PBEsol predicts that a Ru-on-Cd substitution in NaCl-type CdSe (x_Ru = 6.25%) has a DOS within ~0.4 eV of EF of 0.250 states/eV per atom. PBEsol predicts that rhombohedral Ca2Pt3Cu intermetallic (R-3m, #166) has a compression modulus of 133 GPa. DSH gives a neutral native Zn interstitial in tetragonal Zn2SnSe4 (zinc tin selenide) (P-42m, #111) (28-atom supercell) a computed maximum gap around the Fermi energy of 0.675 eV. HSE06 gives a neutral vacant O site (site 3 of 3) in tetragonal Ba3Sc2O7 (barium scandium oxide) (I4/mmm, #139) (relative to the pure elements, supercell of 24 atoms) (remark: doubtful: it includes the strain energy of another functional's geometry) an E_form of -1.76 eV. SevenNet-0 (machine-learned potential) gives trigonal Ca2PdPtO6 (calcium palladium platinum oxide) (P312, #149) a compression modulus of 93 GPa. PBEsol predicts that Sb substituting for Te in Pd2MnTe4 (I41/amd) (1 in 16) has a substitutional energy of 0.23 eV. SevenNet-l3i5 (machine-learned potential) predicts that monoclinic VNi5 intermetallic (C2/m, #12) (remark: without LO-TO splitting) has an ω_max(Γ) of 285 cm⁻¹. PBEsol gives a P-on-Te substitution (4-fold site) in cubic Nb3Sb2Te5 (I-43m, #217) (substituted fraction x = 1/20) a computed maximum gap around the Fermi energy of 0.766 eV and a computed ε(lowest unoccupied) − ε(highest occupied) of 0.000 eV.